First-principles data

Within r²SCAN, the Sc$_{5}$AgIn$_{2}$ (221) surface [#65] is found to have a surface energy of 1.12 J/m2. Within r²SCAN, the Al$_{2}$O$_{3}$ (10$\bar{1}$0) surface [#194] is found to have a surface energy of 1.69 J/m2. In experiments on Al2O3 (phase not stated), the mean surface energy is 0.905 J/m² (polycrystal).